r2SCAN+rVV10 gives halite-structured Al0.75Sc0.25N with a cation-site Mg occupancy of 6.25% and compensating nitrogen vacancies making up 2.08% of the N sublattice (zero pressure, one Al33Sc12Mg3N47 SQS) (remark: this method missed its lab check) an energy relative to the wurtzite phase of 106.1 meV per formula unit.

RPBE on r2SCAN geometries gives dissolved Na in Ru [P63/mmc] (remark: the same calculation in r2SCAN missed its lab check on differences between solutes) an equilibrium activation energy of diffusion by vacancies, from its most stable site of 4.19 eV.

RPBE on r2SCAN geometries predicts that substitutional Fe on the Sc site in scandium trialuminide (Al3Sc) [Pm-3m] (Δμ_i ≤ 0 and vacancy E_f ≥ 0 as the only bounds on the rich limits, no limits from other compounds) (remark: not checked against measurements) has a solution energy (Al-rich, Fe from bulk Fe) of 0.42 eV and a solution energy (Sc-rich, Fe from bulk Fe) of 2.16 eV.

r2SCAN gives the coincidence interface of Ir(111) with O-terminated α-quartz SiO2(0001) (lattices matched 13:4 by surface cells, in-plane rotation 13.9°, SiO2 lattice strained to fit by -0.4% and -0.4%) (remark: this method missed its lab check; an idealized interface; the partner has distorted; the bare oxygen-rich face may have a lower form) a work of adhesion of 3.49 J/m².

RPBE//rev-vdW-DF2 gives Al/Ir-terminated IrAl(110) bearing a Cp adlayer (supercell area of 1.79 nm²) (remark: not checked against measurements; a forced packing, past saturation) a mean formation energy per adsorbate (4.5 per nm², against CH4(g) and H2(g)) of 7.34 eV.

r2SCAN (VASP) predicts that interstitial H at the intrinsic stacking fault on (111) in Si [Fd-3m] (charge +1) (remark: not checked against measurements) has a segregation energy (on the lowest site in the fault, negative if bound) of -0.036 eV.

ωB97M-V//ωB97X-D3(BJ) predicts that the removal of one oxygen atom from an isolated IrOCl molecule to leave IrCl (remark: not checked against measurements; unsure, as CCSD(T) disagrees) has a bond dissociation energy at 0 K of 4.93 eV.

LDA predicts that perovskite-type PbSnO3 (space group R3c, zero stress, pseudocubic axes with a ≤ b ≤ c) (remark: not checked against measurements) has a mean polar displacement of Sn along a of 0.086 Å, a mean polar displacement of Sn along b of 0.086 Å and a mean polar displacement of Sn along c of 0.086 Å.

r2SCAN gives an O atom (bonded to 1 In, 1 Ga and 1 Zn at 1.82 to 2.12 Å) in amorphous In-Ga-Zn-O (In:Ga:Zn = 1:2:1) (undefected host, quenched structure no. 1) (remark: such values missed their lab check; a learned potential made the glass) a quadrupole coupling C_Q of ¹⁷O of 4.60 MHz and a field-gradient asymmetry η of 0.76.

HSE06 on r2SCAN geometries gives a Ga atom (bonded to 4 O; 3.18 Å from the defect) at an O vacancy (charge 0; the missing O was bonded to 1 In and 2 Ga; nearest metals In at 1.1 Å, Ga at 1.5 Å, Ga at 3.2 Å, Ga at 3.3 Å and Ga at 3.4 Å) in amorphous In-Ga-Zn-O (In:Ga:Zn = 1:4:1) (remark: such values missed their lab check; a learned potential made the glass; includes a lasting rearrangement of the glass) a quadrupole coupling C_Q of ⁷¹Ga of 22.7 MHz.

ωB97M-V/SMD//B3LYP-D4 predicts that Ge–H bond oxidation in GeH(GeH3)2-H (Ge cluster model) by aqueous HO2⁻ (2 additional explicit water molecules, 1 M etchant, single-step oxidation) (remark: this method missed its lab check; B3LYP-D4 and ωB97M-V disagree, so the saddle may be misplaced; probably too high, as this functional overestimates saddles with a long O-O bond; ωB97M-V's barriers for Ge and SiGe are far above those from measured etch rates) has a gas-phase electronic part of the Gibbs energy barrier at 25 °C of 56.7 kJ/mol, a continuum solvation part of the Gibbs energy barrier at 25 °C of 35.7 kJ/mol, a zero-point part of the Gibbs energy barrier at 25 °C of -2.1 kJ/mol, a thermal enthalpy part of the Gibbs energy barrier at 25 °C of 0.8 kJ/mol and an entropic (-TΔS) part of the Gibbs energy barrier at 25 °C of 49.7 kJ/mol.

RPBE ΔSCF on r2SCAN+rVV10 geometries predicts that a surface Mo atom (bonded to H and 10 Mo, and to 2 C of the adsorbate; 0.1 Å above the adsorbate-free surface's top heavy atom) beside intact adsorbed butanal on bare Mo(110) (coverage 0.89 per nm²) (remark: its lab check passed, but had no case like this) has a core-level Mo 3d5/2 binding energy (from the Fermi level, calibrated to one measured line) of 227.81 eV and a core-level Mo 3d5/2 binding-energy shift (relative to the substrate's own line) of -0.09 eV.

LAK + defect scattering theory gives off-center Hf on Co's site in CoSi2 [Fm-3m] (remark: not checked against measurements; may not be converged with the cell's size) a residual resistivity in the dilute limit of 20.9 μΩ cm per at.%.

PBE0-D3(BJ)//ωB97X-D3(BJ) predicts that gaseous InCpMe2 (name: (cyclopentadienyl)dimethylindium) (remark: not checked against measurements) has a vertical ionization energy of 7.87 eV, an adiabatic ionization energy of 7.38 eV, an adiabatic electron affinity (the anion is rearranged) of 0.55 eV and an anion vertical detachment energy (the anion is rearranged) of 1.46 eV.

ωB97M-V//ωB97X-D3(BJ) gives the gas-phase reaction between NbF5 and SiH3 yielding NbF4 and SiH3F by abstraction (remark: this method missed its lab check on transition metals' reaction enthalpies) a reaction enthalpy at 298 K of -124.2 kJ/mol, a Gibbs energy of reaction at 100 °C and 1 bar of -129.8 kJ/mol, a Gibbs energy of reaction at 200 °C and 1 bar of -131.2 kJ/mol, a Gibbs energy of reaction at 300 °C and 1 bar of -132.6 kJ/mol and a Gibbs energy of reaction at 400 °C and 1 bar of -134.0 kJ/mol.

PBE0-D3(BJ)/SMD//B3LYP-D4 gives the aqueous cleavage of the Ga-P bond of Ga(OH)2(H2O)-PH2 (a cluster model of GaP) by HF2⁻ (3 further explicit waters, etchant at 1 mol/L, a path on which the metal first binds the new group) (remark: this method missed its lab check; the change with temperature is unreliable; the metal has fewer neighbors than in many solids, so may react far more easily than its film; the metal may hold too few waters; ωB97M-V's barriers on metals are below measured ones) a log10 of the Eyring rate per bond in s⁻¹ (80 °C, 1 mol/L of etchant) of 2.8.

PBE0-D3(BJ)/SMD//B3LYP-D4 with no outer waters gives the aqueous conversion of [Mn(H2PO4)(H2O)5]⁺ (octahedral, sextet, ligand bound by 1 phosphoryl O, protonated at phosphoryl O ×2) to [Mn(H2PO4)(H2O)4]⁺ (trigonal bipyramidal, sextet, ligand bound by 1 phosphoryl O, protonated at phosphoryl O ×2) (balanced by liquid water; ligand, in any protonation state: phosphate) (remark: not checked against measurements) a standard Gibbs energy change at 25 °C of 14.8 kJ/mol.

LAK on r2SCAN geometries predicts that an O atom (bonded to 3 In and 1 Zn; 3.14 Å from the defect) at an O vacancy (charge 0; the missing O was bonded to 2 In and 2 Zn; nearest metals Zn at 1.7 Å, In at 1.8 Å, In at 2.0 Å, Zn at 2.4 Å and Zn at 3.1 Å) in amorphous In-Ga-Zn-O (In:Ga:Zn = 5:1:6) (remark: such values missed their lab check; a learned potential made the glass) has a quadrupole coupling C_Q of ¹⁷O of -1.63 MHz.

PBE0-D3(BJ) gives the gas-phase reaction B(iPr)Cl2 → BHCl2 + propene a magnitude of the transition state's imaginary frequency of 490 cm-1, a C-H distance in the transition state (breaking bond) of 1.727 Å, a B-C distance in the transition state (breaking bond) of 1.791 Å and a B-H distance in the transition state (forming bond) of 1.234 Å.

HSE06 + transition-state theory with a kT/h prefactor gives a regular Hf-O bond near the interface of amorphous HfO2 on amorphous In2O3 (2.0 Å into the amorphous HfO2 from interface 1, total charge 0, reaction: among the atoms of Hf-O + HF, a step that breaks O-H and forms O-H) (remark: one path at one site in one model; a more direct path may be much lower; an end point may not be fully relaxed; more than one step, with one saddle converged; not checked against measurements) a log10 of the zero-point-corrected forward rate per second (at 125 °C) of 4.8, a log10 of the zero-point-corrected forward rate per second (at 400 °C) of 8.3, a log10 of the zero-point-corrected reverse rate per second (at 125 °C) of 10.9 and a log10 of the zero-point-corrected reverse rate per second (at 400 °C) of 12.0.

r2SCAN with semicore states gives an O atom (bonded to 2 In and 2 Ga at 1.98 to 2.22 Å) in non-crystalline InGaZnO4 (undefected host, quenched structure no. 4) (remark: such values missed their lab check; a learned potential made the glass; the sign means little, as η is near 1) a quadrupole coupling C_Q of ¹⁷O of 1.21 MHz.

r2SCAN predicts that substitutional Si on the Ga site paired with H at an interstitial site in zinc-blende gallium phosphide [F-43m] (most favourable atomic arrangement for each defect charge) (remark: the pair may not be bound; not checked against measurements) has a transition level above valence band (+2/0) of 0.31 eV, a pressure coefficient of the transition level's height above the valence band (+2/0) of -36 meV/GPa and a pressure coefficient of the transition level's depth below the conduction band (+2/0) of 17 meV/GPa.

ωB97M-V//ωB97X-D3(BJ) gives gaseous Ti(iPr)(OMe)3 (name: isopropyltrimethoxotitanium) a change in the cation's energy on relaxing from the neutral's geometry of -0.84 eV.

B2GP-PLYP-D3(BJ)//ωB97X-D3(BJ) gives electron-impact dissociative attachment of WHCl3 gas forming WHCl2 and Cl⁻ (remark: not checked against measurements) a thermochemical threshold energy at 0 K of 0.85 eV.